{"formula": "Mg₂SnSiN₄(100) surface", "sg": "I4̄", "case": "4.7 Å slab", "xc": "PBE+D3", "remark": "doubtful: it includes the strain energy of another functional's geometry", "surface formation energy [J/m^2]": 1.81}
{"formula": "SnSi7C8", "sg": "Pm", "case": "neutral C interstitial, 32-atom cell", "xc": "PBE+D3", "remark": "doubtful: the moment doesn't fit the electron count, so bands are partly filled on this k-mesh", "net spin magnetisation per cell [Bohr magnetons]": 1, "maximum local spin moment [Bohr magnetons]": 0.520}
{"formula": "SbVS₄", "sg": "P6̄m2", "case": "Hf substitutional on vanadium (Hf_V), substituted fraction x = 1/4", "xc": "LDA", "density of electronic states g(E) within roughly 0.4 eV on either side of the Fermi level [states/eV per atom]": 0.555, "near-EF spin polarization [%]": -2.13, "net spin magnetisation per cell [Bohr magnetons]": 2.571, "maximum local spin moment [Bohr magnetons]": 0.773}
{"formula": "Sn₂Pb₆Se₅Te₂S", "sg": "Pm", "xc": "PBEsol", "ΔHf [eV atom⁻¹]": -0.45}
{"formula": "CsRbH2", "sg": "R-3m", "case": "(11-20) surface, 4.3 Å film", "xc": "MACE-MPA-0 (machine-learned potential)", "surface formation energy [J/m^2]": 0.28}
{"formula": "diindium trioxide", "case": "film with its surfaces parallel to the (0001) planes, ~10 Å thick, outermost In replaced by Y", "xc": "PBE0@PBE", "calculated smallest valence-to-conduction band gap at the same k-point [eV]": 4.087}
{"formula": "L10 AgPd", "sg": "P4/mmm", "xc": "r2SCAN", "remark": "doubtful: it includes the strain energy of another functional's geometry", "enthalpy of mixing ΔH_mix with respect to pure Fm3̄m silver and Fm3̄m palladium [meV per atom]": -61.98}
{"formula": "Hf₂N₂S", "sg": "P6₃/mmc", "xc": "PBEsol", "static relative permittivity": 20.1}
{"formula": "BiSbSe3", "sg": "Pnma", "case": "(100) surface, 5.8 Å film", "xc": "HSE06@PBE", "calculated band gap [eV]": 1.45}
{"formula": "Lu", "sg": "P63/mmc", "case": "(10-10) surface, 9.1 Å film", "xc": "PBE", "density of electronic states g(E) within roughly 0.2 eV on either side of the Fermi level [states/eV per atom]": 1.717}
{"formula": "RuNiSi4", "sg": "P4/mmm", "xc": "PET-OMat-S (machine-learned potential)", "ΔHf [eV atom⁻¹]": -0.35}
{"formula": "monoclinic disilver carbonate(001) surface", "case": "4.9 Å slab", "xc": "HSE06@PBE", "calculated smallest valence-to-conduction band gap at the same k-point [eV]": 3.304}
{"formula": "HfNbCN", "sg": "R3m", "case": "W substituting for Nb, 1 in 7", "xc": "r2SCAN+SOC", "remark": "doubtful: it includes the strain energy of another functional's geometry", "substitutional energy [eV]": 1.98}
{"formula": "face-centered cubic metallic silver", "xc": "r2SCAN", "density of electronic states g(E) within roughly 0.4 eV on either side of the Fermi level [states/eV per atom]": 0.278}
{"formula": "MoWN₂(112̄0) surface", "sg": "P6̄m2", "case": "4.3 Å slab", "xc": "PET-MAD-S 1.6 (machine-learned potential)", "surface formation energy [J/m^2]": 2.34}
{"formula": "Pb₃SiC₂", "sg": "P3m1", "xc": "PET-OMat-S (machine-learned potential)", "remark": "doubtful: it includes the strain energy of another functional's geometry", "ΔHf [eV atom⁻¹]": 0.81}
{"formula": "La₂FeAlO₆", "sg": "R3̄", "xc": "PBEsol", "a-axis lattice constant [Å]": 5.363, "unit-cell edge length c [Å]": 13.00}
{"formula": "Na₂LiGaAs₂", "sg": "Cmce", "case": "neutral Li on the Na site (LiNa) (site 2 of 2), 24-atom cell, μi = μi(pure element)", "xc": "PBE", "E_f [eV]": 0.06}
{"formula": "SnGeSi₂O₈", "sg": "Pm", "case": "Bi substitutional on Sn (BiSn), substituted fraction x = 1/4", "xc": "r2SCAN", "calculated largest gap near EF [eV]": 1.577, "calculated energy separation between the highest filled and lowest empty states [eV]": 0.210}
{"formula": "CoTi", "case": "film with its surfaces parallel to the (110) planes, ~8 Å thick, outermost Ti replaced by Ga", "xc": "PBE", "workfunction [eV]": 4.69}
{"formula": "In₂SeS", "sg": "R3m", "case": "ultrathin sheet, 3-layer slab", "xc": "r2SCAN+D3(BJ)", "remark": "doubtful", "direction-averaged hole mass mh (harmonic mean) [m_e]": 2.000}
{"formula": "BaSrH3NO6", "sg": "P-6", "xc": "PBE", "static relative permittivity": 9.6}
{"formula": "HfSnS₂Se₂", "sg": "Pm", "xc": "PBE+D3(BJ)", "ΔHf [eV atom⁻¹]": -0.92}
{"formula": "MgZn₂O₃", "sg": "P3m1", "case": "neutral vacancy on the O sublattice (VO) (site 3 of 6), 36-atom cell, μi = μi(pure element)", "xc": "revPBE", "remark": "doubtful: it includes the strain energy of another functional's geometry", "E_f [eV]": 3.97}